Calculated properties

r²SCAN gives the 119Sn Mössbauer spectrum of Mg3SnN (Pm-3m, cubic) a Sn isomer shift relative to CaSnO3 or SnO2 of 2.04 mm/s and a quadrupolar splitting for Sn of 0.00 mm/s. r²SCAN predicts that BaScPd (P4/nmm) has an optical dielectric constant (real part, 633 nm) of -6.5 and an imaginary part of the dielectric constant at a wavelength of 633 nm of 11. r²SCAN gives Hf3Mo2Ga3 (P63/mcm, hexagonal) a Fermi-level DOS projected onto Hf 5d orbitals (per eV per Hf atom) of 0.38, a Fermi-level DOS projected onto Mo 4d orbitals (per eV per Mo atom) of 0.67, a Fermi-level DOS projected onto Ga 4s orbitals (per eV per Ga atom) of 0.013 and a Fermi-level DOS projected onto Ga 4p orbitals (per eV per Ga atom) of 0.087. r²SCAN predicts that Sr2RhIrGa4 (Amm2) has a ΔHf of -0.63 eV/atom. r²SCAN gives Nb4CN (C2/m, monoclinic) a Fermi-level DOS projected onto Nb 4d orbitals (per eV per Nb atom) of 0.61, a Fermi-level DOS projected onto C 2p orbitals (per eV per C atom) of 0.057 and a Fermi-level DOS projected onto N 2p orbitals (per eV per N atom) of 0.060. r²SCAN predicts that Sc8Ru2Pd (Imm2, orthorhombic) has an optical absorption per unit volume of a small spherical particle in water between 400 and 700 nm of 14 μm²/μm³ and an optical absorption per unit volume of a small spherical particle in water between 700 and 1350 nm of 4.6 μm²/μm³. r²SCAN predicts that Ba2Pt3Ga (Pmm2) has a Ba 5p electron count per atom (filled states) of 6.0, an occupied Ba 5p band center relative to the Fermi level of -13.39 eV, a Pt 5d electron count per atom (filled states) of 9.3, an occupied Pt 5d band center relative to the Fermi level of -2.82 eV, a Ga 4s electron count per atom (filled states) of 1.5 and an occupied Ga 4s band center relative to the Fermi level of -6.42 eV. r²SCAN+rVV10 predicts that SiICl2 (C2/m, monoclinic) has a conduction-band density-of-states effective mass of 2.8 m_0, a CB effective density of states at 300 K of 1.2e+20 per cm³, an energy of the next conduction band above the lowest one of 0.41 eV, a hole eff. mass of 1.5 m_0, a hole density-of-states effective mass of 4.2 m_0 and a 300 K effective density of valence-band states NV of 2.2e+20 per cm³. r²SCAN+rVV10 predicts that PbHgO (P4/nmm) has a CIE 1976 lightness of 68, a color coordinate a* of 1, a b* value of -10 and a C* of 10. r²SCAN predicts that Zr2Ni9Ga (P4/mmm, tetragonal) has a V/N of 12.2 Å³/atom. r²SCAN gives Sc3RhGaAl2Si2 (Amm2) a N(EF) of 0.30 per eV per atom. r²SCAN predicts that Na2US3 (C2/m) has an average partial charge on sodium by Bader partitioning of 0.87 e, an average partial charge on uranium by Bader partitioning of 2.10 e and an average partial charge on sulfur by Bader partitioning of -1.28 e. r²SCAN+U+rVV10 gives MnAl2I2Br6 (C2/m, monoclinic) an average QTAIM atomic volume of Mn of 12.5 Å3, an average QTAIM atomic volume of Al of 5.7 Å3, an average QTAIM atomic volume of I of 54.4 Å3 and an average QTAIM atomic volume of Br of 38.7 Å3. r²SCAN predicts that BaAcF5 (C2/c, monoclinic) has a splitting of the top two valence bands of 0.09 eV. r²SCAN gives ThV4O12 (I41/acd, tetragonal) a conduction-band density-of-states effective mass of 11 m_0, a CB effective density of states at 300 K of 8.9e+20 per cm³, an energy of the next conduction band above the lowest one of 0.00 eV, a hole eff. mass of 19 m_0, a hole density-of-states effective mass of 20 m_0 and a 300 K effective density of valence-band states NV of 2.2e+21 per cm³. r²SCAN gives AgCrTiS4 (P1, triclinic) a computed direct band gap of 0.76 eV. r²SCAN+U gives KSrUCl6 (P-31c, trigonal) a magnetic moment of 0.33 Bohr magnetons per atom. r²SCAN predicts that Y2IrAu (P4/mmm, tetragonal) has a dip position in the reflection spectrum of 430 nm and a R at the reflectance dip of 33 %. r²SCAN predicts that Cs8HfMo6O24 (C2/m, monoclinic) has a computed minimum direct band gap with spin-orbit coupling of 4.50 eV. HSE gives NiPaIrO6 (P42nm, tetragonal) a computed energy band gap of 1.67 eV. r²SCAN+U gives Pb2MnReO6 (C2/m, monoclinic) an average partial charge on lead by Bader partitioning of 1.45 e, an average partial charge on manganese by Bader partitioning of 1.58 e, an average partial charge on rhenium by Bader partitioning of 2.80 e and an average partial charge on oxygen by Bader partitioning of -1.21 e. r²SCAN predicts that Pd7InSi2 (I4/mmm, tetragonal) has an optical absorption per unit volume of a small spherical particle in water between 400 and 700 nm of 19 μm²/μm³ and an optical absorption per unit volume of a small spherical particle in water between 700 and 1350 nm of 5.2 μm²/μm³. r²SCAN+rVV10 predicts that Nd2Bi (I4/mmm, tetragonal) has a V/N of 31.7 Å³/atom. r²SCAN gives V5Ge2B (I4/mcm, tetragonal) an average partial charge on vanadium by Bader partitioning of 0.81 e, an average partial charge on germanium by Bader partitioning of -1.34 e and an average partial charge on boron by Bader partitioning of -1.35 e. r²SCAN predicts that ordered Ge0.5Si0.5 (Pmma, orthorhombic) has an average QTAIM atomic volume of Ge of 22.7 Å3 and an average QTAIM atomic volume of Si of 20.0 Å3. r²SCAN predicts that KNpF5 (C2/c, monoclinic) has a magnetic moment of 0.00 Bohr magnetons per atom. r²SCAN gives LaAg5Ga2 (Immm, orthorhombic) an optical absorption per unit volume of a small spherical particle in water between 400 and 700 nm of 29 μm²/μm³ and an optical absorption per unit volume of a small spherical particle in water between 700 and 1350 nm of 4.0 μm²/μm³. r²SCAN+rVV10 gives CuScSb2S5 (Cmc21, orthorhombic) a Cu 3d electron count per atom (filled states) of 9.7, a DOS-weighted average of E − E_VBM over occupied Cu 3d states of -2.08 eV, a Sc 3d electron count per atom (filled states) of 1.7, a Sb 5s electron count per atom (filled states) of 1.9, a DOS-weighted average of E − E_VBM over occupied Sb 5s states of -8.74 eV and a Sb 5p electron count per atom (filled states) of 2.4. r²SCAN+rVV10 shifted to the HSE06 gap predicts that Ba4SnS5 (I4, tetragonal) has a computed blueshift of the absorption onset from the bandgap of 0.63 eV, an E_onset (direct absorption, α = 10/μm) of 3.22 eV, an α at 589 nm (direct transitions only) of 0.00 per μm and an ideal solar conversion efficiency of a 0.5 micron thick PV cell without phonon-assisted absorption of 2.9 %. r²SCAN gives CaInGa (P63mc, hexagonal) an imaginary part of the interband dielectric function at 0.5 eV of 6.0, an imaginary part of the interband dielectric function at 0.75 eV of 5.5, an imaginary part of the interband dielectric function at 1 eV of 5.8, an imaginary part of the interband dielectric function at 1.25 eV of 19, an imaginary part of the interband dielectric function at 1.5 eV of 25 and an imaginary part of the interband dielectric function at 2 eV of 63. r²SCAN gives ScAu8 (I4/mmm) a rigidity modulus of 17.4 GPa, an E of 50.3 GPa, a Poisson's ratio σ of 0.44, a mass per unit volume of 16.8 g/cm3, a bulk modulus B of 142 GPa and an elastic anisotropy index Aᵁ of 0.99. r²SCAN+rVV10 gives NaTlCl2 (R-3m) a computed energy band gap of 3.24 eV.